Computed values

According to ωB97X-D3(BJ), gaseous GeBr2I2⁻ (doublet, anion of: dibromodiiodogermane) has a ZPE of 0.071 eV, a harmonic frequency of the softest vibrational mode of 26 1/cm and a highest harmonic frequency of 272 1/cm.
At the ωB97X-D3(BJ) level, gaseous BMe2Cl (name: chlorodimethylborane) shows a ZPE of 2.141 eV.
According to ωB97X-D3(BJ), gaseous BHI2⁻ (doublet, anion of: diiodoborane) has a ZPE of 0.320 eV.
According to ωB97X-D3(BJ), gaseous SiH3(iPr) (name: isopropylsilane) has a ZPE of 3.243 eV.
According to ωB97X-D3(BJ), gaseous Cu(OAc)2⁻ (singlet, rearranged, anion of: bis(acetato)copper) has a ZPE of 2.764 eV.
According to ωB97X-D3(BJ), gaseous MoO(OMe) (name: methoxooxomolybdenum) has a ZPE of 1.212 eV, a harmonic frequency of the softest vibrational mode of 51 1/cm and a highest harmonic frequency of 3122 1/cm.
According to ωB97X-D3(BJ), gaseous Ge(NCO)4⁻ (doublet, anion of: tetrakis(isocyanato)germane) has a ZPE of 1.433 eV.
According to ωB97X-D3(BJ), gaseous Pt(acac) (name: (acetylacetonato)platinum) has a ZPE of 3.078 eV.